gaseous LaCp2H (name: bis(cyclopentadienyl)hydridolanthanum) was studied in r²SCAN-D4//ωB97X-D3(BJ) (remark: not checked against measurements), where its first vertical ionization energy equals 7.44 eV, its adiabatic ionization energy (AIE) including structural rearrangement of the cation equals 6.34 eV, its vertical electron affinity equals 0.50 eV, its EA (adiabatic) equals 0.61 eV and its vertical detachment energy of the anion equals 0.59 eV.
gaseous In(NH2)(NHtBu)2 (name: amidobis(tert-butylamido)indium) was studied in PBE0-D3(BJ)//ωB97X-D3(BJ) (remark: not checked against measurements), where its first vertical ionization energy equals 7.47 eV, its adiabatic ionization energy equals 7.12 eV, its EA (adiabatic) equals 0.63 eV and its vertical detachment energy of the anion equals 1.48 eV.
gaseous Ti(NHMe)(NMe2)3 (name: tris(dimethylamido)(methylamido)titanium) was studied in PBE0-D3(BJ)//ωB97X-D3(BJ) (remark: not checked against measurements), where its first vertical ionization energy equals 7.19 eV, its adiabatic ionization energy equals 6.65 eV, its EA (adiabatic) equals 0.31 eV and its vertical detachment energy of the anion equals 0.82 eV.
Within B2GP-PLYP-D3(BJ)//ωB97X-D3(BJ), gaseous ScPhCl2 (name: dichloro(phenyl)scandium) (remark: not checked against measurements) is found to have a first vertical ionization energy of 9.64 eV, an adiabatic ionization energy (AIE) including structural rearrangement of the cation of 8.03 eV, a vertical electron affinity of 0.89 eV, an adiabatic EA (anion rearranges during geometry optimization) of 1.42 eV and a vertical detachment energy of the isomerized anion of 1.68 eV.
gaseous YCl2(NiPr2) (name: dichloro(diisopropylamido)yttrium) was studied in PBE0-D3(BJ)//ωB97X-D3(BJ) (remark: not checked against measurements), where its first vertical ionization energy equals 7.80 eV, its adiabatic ionization energy equals 7.37 eV, its adiabatic EA (anion rearranges during geometry optimization) equals 0.92 eV and its vertical detachment energy of the isomerized anion equals 1.26 eV.
gaseous Ru(PF3)5 (name: pentakis(trifluorophosphine)ruthenium) was studied in r²SCAN-D4//ωB97X-D3(BJ) (remark: not checked against measurements), where its first vertical ionization energy equals 8.86 eV, its adiabatic ionization energy equals 7.65 eV, its EA (adiabatic) equals 1.46 eV and its vertical detachment energy of the anion equals 3.02 eV.
Within PBE0-D3(BJ)//ωB97X-D3(BJ), gaseous SbMe2(NEt2) (name: (diethylamido)dimethylantimony) (remark: not checked against measurements) is found to have a first vertical ionization energy of 7.41 eV and an adiabatic ionization energy of 6.90 eV.
Within r²SCAN-D4//ωB97X-D3(BJ), gaseous SeCl(NEt2) (name: chloro(diethylamido)selenium) (remark: not checked against measurements) is found to have a first vertical ionization energy of 8.28 eV and an adiabatic EA with the anion optimized to a complex of weakly interacting fragments of 1.78 eV.